DFT results

Compound & Symmetry & Case & Theory & Remark & Result \\
\hline
monoclinic AgSbTe & C2/m & - & DFT (PBEsol) & - & calculated band gap 0.00 eV \\
orthorhombic WHfSi & Pnma & (100)-oriented surface, 13.8 Å film & DFT (r2SCAN) & - & density of states within about 0.2 eV of the Fermi level 0.481 states/eV per atom \\
tetragonal ordered Mg0.5Zn1.5La & P4/mmm & - & PET-OMat-S (machine-learned potential) & doubtful: it relaxed to a cell whose proportions differ from the given one's by over 8% & elastic constant C44 16.37 GPa; Poisson's ratio (Hill average) 0.327 \\
K2AuI3Br2 & P-1 & - & r2SCAN+rVV10 & doubtful & hole mass (harmonic mean over directions) 0.150 m_e \\
rhombohedral ScKSeTe & R3m & neutral Sc_K, 28-atom cell, from the pure elements & hybrid DFT (HSE06) & doubtful: it includes the strain energy of another functional's geometry & formation energy 2.05 eV \\
tetragonal ordered CdSn0.5Ge0.5As2 & I-42m & (100)-oriented surface, 11.8 Å film & hybrid DFT (HSE06) & doubtful: it includes the strain energy of another functional's geometry & surface energy 0.63 J/m2 \\
hexagonal AlCo5 & P-62m & - & DFT (PBEsol) & - & formation energy -0.12 eV/atom \\
nevskite (BiSe) & P-3m1 & Cd_Bi (site 2 of 3), 1 in 18 & r2SCANh & doubtful & net spin moment of the cell 0.000 μB; largest spin moment on one atom 0.000 μB \\
trigonal Nb6Mg3O11 & P-3m1 & Al_Mg (6-fold site), 1 in 6 & hybrid DFT (HSE06) & - & calculated widest gap near the Fermi level 0.840 eV; calculated gap between filled and empty levels 0.000 eV \\
In3Al2Sb5 & Cm & neutral Sb vacancy (site 2 of 5), 30-atom cell, from the pure elements & DFT (LDA) & doubtful: it includes the strain energy of another functional's geometry & formation energy 2.65 eV \\
rhombohedral ordered Hf0.2Ti0.8C & R-3m & neutral V_C (site 1 of 3), 40-atom cell, from the pure elements & DFT (PBEsol) & - & formation energy 1.10 eV \\
monoclinic Mo2N3 & Cm & (010)-oriented surface, 12.8 Å film & DFT (r2SCAN) & - & work function 4.12 eV \\